First-principles data

[rev-vdW-DF2 on r2SCAN+rVV10 geometries] one N2 molecule on free-standing graphene with a divacancy (remark: r2SCAN+rVV10 missed its lab check on the few such cases measured; the molecule can also react with the sheet): physisorption energy (negative if bound) = -0.123 eV
[RPBE//rev-vdW-DF2] CO adsorbed on Mo(321) precovered with 18.9 O per nm², 1.11 nm² cell (remark: the same calculation in rev-vdW-DF2 missed its lab check on clean surfaces; the surface itself rearranges; the layer rearranges into a higher form than its reference, and a lower one may exist; an adsorbed state may be short-lived; the layer has a lower arrangement that the search missed; may include a further rebuilding of the surface): adsorption energy, with more negative values meaning stronger binding = -0.86 eV, change in adsorption energy relative to the clean surface (positive = weaker binding) = 0.73 eV
[G0W0@ωB97X-D3(BJ)//ωB97X-D3(BJ)] gaseous PdF(acac), name: (acetylacetonato)fluoropalladium (remark: not checked against measurements): ionization energy of occupied level 7, counted from the highest, degenerate levels grouped = 11.9 eV, ionization energy of occupied level 8, counted from the highest, degenerate levels grouped = 12.7 eV, ionization energy of occupied level 9, counted from the highest, degenerate levels grouped = 13.5 eV, ionization energy of occupied level 10, counted from the highest, degenerate levels grouped = 13.6 eV, ionization energy of occupied level 11, counted from the highest, degenerate levels grouped = 13.9 eV, ionization energy of occupied level 12, counted from the highest, degenerate levels grouped = 14.4 eV
[RPBE] Zn at the Σ9 (221)[1-10] symmetric tilt grain boundary in fcc Rh, 1.15 solute atoms per nm² (remark: the same calculation in r2SCAN missed its lab check): lowest segregation energy E_seg,min with respect to the most stable solute site in bulk Rh (negative if bound) = -0.11 eV